Calculated properties

Nb2 Ni1 Ru1 (P4/mmm) was studied in PBEsol, where its Debye temperature (elastic) equals 363.1 K.
YNiB2 (Amm2) was studied in PET-OMat-S (machine-learned potential), where its Debye temperature (elastic) equals 467.2 K.
H2 Se1 Te1 Y2 (P-6m2) was studied in PBEsol, where its Debye temperature (elastic) equals 410.8 K.
KNa2BiBr6 (R3) was studied in PBEsol, where its Debye temperature (elastic) equals 119.8 K.
Within PET-OMat-S (machine-learned potential), La2Sn3SiSb2 (Fmmm) is found to have a Debye temperature (elastic) of 213.9 K.
Br2 Cl2 Mg1 Rb2 (I4/mmm) was studied in PBEsol, where its Debye temperature (elastic) equals 182.4 K.
Within PBEsol, Ge2 Si3 Sn5 (R3m) is found to have a Debye temperature (elastic) of 252.1 K.
Within PBEsol, SrCaO2 (R-3m) is found to have a Debye temperature (elastic) of 520.8 K.
Ca2 O7 V2 (C2/m) was studied in r2SCAN, where its Debye temperature (elastic) equals 443.0 K.
Within PET-OMAD-S (machine-learned potential), As4 B1 Ga1 In2 (Pmm2) is found to have a Debye temperature (elastic) of 289.4 K.
Within PBEsol, TiAgGa2 (P4/mmm) is found to have a Debye temperature (elastic) of 355.9 K.
Mg1 Se2 Zn1 (Cm) was studied in PET-OMat-S (machine-learned potential), where its Debye temperature (elastic) equals 256.1 K.